RPBE//rev-vdW-DF2 run on CHC* → CH* + C* on the Si-terminated (011) surface of MnP-type RhSi (b < a < c) finished: transition-state energy relative to the adsorbed reactant = 2.67 eV
PBE0-D3(BJ) run on gas-phase reaction Ag(acac) + H2O → Ag(OH) + Hacac, acac: acetylacetonato (remark: not checked against measurements) finished: ΔH_298K for the reaction = 83.9 kJ mol⁻¹, reaction entropy at 298 K and 1 bar = 27 J/(mol K)
rev-vdW-DF2//r2SCAN+rVV10 run on clean Ru(0001), reaction HfCp(NMe2)3 → Hf(C5H5)(NMe2)2* + NMe2* (HfCp(NMe2)3 = (cyclopentadienyl)tris(dimethylamido)hafnium) at a full inhibitor layer of thiophene (bound by thiophene → C4H4S*; 2.5 per nm²), cell footprint 1.57 nm² (remark: not checked against measurements) finished: transition-state energy referenced to the reactants at infinite separation = 1.51 eV, E_a from the adsorbed state = 2.35 eV, inhibitor-induced shift in transition-state energy (inhibited minus uninhibited surface, each at its best site) = 3.29 eV, ΔE_rxn (separated reactants → adsorbed products) = 0.87 eV
r2SCAN ΔSCF on r2SCAN+rVV10 geometries run on hydroxylated monoclinic HfO2(-111), with 2.3 terminal OH and 2.3 bridging OH per nm², F atom (bonded to Cl) of intact adsorbed ClF3, coverage 0.76 per nm² (remark: not checked against measurements; partly dissociated, with a bond stretched by over 18%; at best metastable, as a reacted form is lower; less sure, as electrons probably drifted into a level that the hole pulls down) finished: F 1s core-electron binding energy shift (ΔCEBE) from F attached to Cl by a bond of 1.61 Å in gaseous ClF3 = -5.67 eV, final-state (screening) part of the F 1s shift (relative to F bonded to Cl in gaseous ClF3, 1.61 Å from its heavy neighbour) = -2.50 eV
scalar-relativistic r2SCAN run on free pair of neutral potassium and molybdenum atoms, lowest-energy electronic solution found, vs. two non-interacting atoms (remark: not checked against measurements) finished: E_int at R = 0.6 Å = 830.8 eV, E_int at R = 0.7 Å = 507.9 eV, E_int at R = 0.8 Å = 314.6 eV, E_int at R = 0.9 Å = 194.2 eV, E_int at R = 1 Å = 124.4 eV, E_int at R = 1.1 Å = 82.27 eV
HSE06 run on Mn on Mo's site beside a vacancy of Se in free-standing monolayer 2H-MoSe2 (remark: such sites, shapes and spins missed their lab check) finished: nearest-neighbor Mn–Se distance in charge state +1 = 2.42 Å, Bader net charge on manganese in charge state +1 = 0.97 e, nearest-neighbor Mn–Se distance in charge state 0 = 2.43 Å, Bader net charge on manganese in charge state 0 = 0.97 e, nearest-neighbor Mn–Se distance in charge state -1 = 2.43 Å, Bader net charge on manganese in charge state -1 = 0.98 e
r2SCAN+rVV10 run on Ru lattice-matched in-plane to an Ir(100) substrate, 3-ML overlayer finished: Φ = 4.87 eV, nearest-neighbour distance between first-layer atoms and substrate Ir atoms = 2.66 Å, Bader atomic charge averaged over the first layer = 0.13 e, magnitude of the topmost atomic layer's Hirshfeld magnetic moment per atom (spin only) = 0.71 μ_B, d-band center (ε_d) of the topmost layer relative to E_F = -1.46 eV
optB88-vdW//r2SCAN+rVV10 run on a-SiO2 with an OH site density of 4.1 sites/nm², reaction [C4H9O3P]H* + Hf(MeCp)2Me(OMe) → [C4H9O3P]Hf(MeCp)2(OMe)* + CH4 (Hf(MeCp)2Me(OMe) = methoxo(methyl)bis(methylcyclopentadienyl)hafnium) at a full inhibitor layer of butylphosphonic acid (bound by BuPO3H2 + OH* → PC4H10O3* + H2O; 3.4 per nm²), cell footprint 1.45 nm² (remark: not checked against measurements; one patch of a glass that a learned potential made; the slab has a lower form; the top may be a constrained point on the way into the layer) finished: transition-state energy referenced to the reactants at infinite separation = 0.17 eV
r2SCAN+rVV10 run on clean Pd(111), etch step HBr(g) → Br (on 3 Pd) + H (on 3 Pd) (HBr breaking its H-Br bond), simulation cell with a 1.05 nm² cross-section parallel to the surface (remark: not checked against measurements; no saddle was found; r2SCAN+rVV10's magnetism here may be an artefact) finished: activation energy from the initial state = 0.00 eV
transition-state theory on ωB97M-V//PBE0-D3(BJ) run on gas-phase reaction GaH2(NCO) → GaH + HNCO (remark: not checked against measurements) finished: decadic logarithm of k∞ in s⁻¹ at a temperature of 200 °C = -14.2, decadic logarithm of k∞ in s⁻¹ at a temperature of 300 °C = -9.3, decadic logarithm of k∞ in s⁻¹ at a temperature of 400 °C = -5.8
r2SCAN-D4//ωB97X-D3(BJ) run on gas-phase dissociative electron attachment e⁻ + Hf(MeCp)2Me(OMe) → Hf(MeCp)2Me⁻ + OCH3 (remark: not checked against measurements) finished: thermochemical onset at 0 K = 4.23 eV
ωB97M-V//ωB97X-D3(BJ) run on gas-phase dissociation IrCp(CO)(SMe2)⁺ → Ir(CO)(SMe2)⁺ + Cp (remark: not checked against measurements; a ground state's spin is unsure) finished: energy change on dissociation at 0 K = 4.70 eV
r2SCAN+rVV10 run on CF2 adsorbed on bare wurtzite ZnO(10-10), coverage 0.75 per nm², intact (remark: a bond of the surface opens) finished: adsorbate net charge from Bader analysis = 0.09 e, change in vacuum level on adsorption = 0.38 eV
r2SCAN run on amorphous In-Ga-Zn-O (In:Ga:Zn = 1:3:6), 11 non-hydroxyl O atoms (those within 4 Å of the defect) at interstitial H (charge -1; as a hydroxyl; nearest metals Zn at 2.5 Å, Zn at 2.6 Å, Zn at 2.7 Å, Ga at 2.8 Å and Ga at 2.8 Å) (remark: not checked against measurements; a learned potential made the glass; metals trap two of the electrons, and in HSE06 such forms are almost never as stable as charge +1; without the cell's charged background, about 0.2 eV higher per unit of positive charge) finished: average defect-induced change in the initial-state O 1s binding energy of the same atoms = 0.00 eV
r2SCAN run on amorphous In-Ga-Zn oxide (In:Ga:Zn = 1:3:2), Zn atom (bonded to 5 O; to 4 O without the defect; 2.76 Å from the defect) at interstitial H (charge -1; as a hydroxyl; nearest metals Zn at 2.4 Å, Zn at 2.5 Å, Ga at 2.5 Å, Zn at 2.8 Å and In at 3.1 Å) (remark: such values missed their lab check; a learned potential made the glass; metals trap two of the electrons, and in HSE06 such forms are almost never as stable as charge +1; includes a lasting rearrangement of the glass; the sign means little, as η is near 1) finished: nuclear quadrupole coupling constant C_Q of ⁶⁷Zn = 20.1 MHz, asymmetry parameter η of the electric field gradient tensor = 0.92
B3LYP-D4/C-PCM with no outer waters run on SO4²⁻(aq), singlet; ligand, in any protonation state: sulfate finished: vibrational zero-point energy = 39.5 kJ mol⁻¹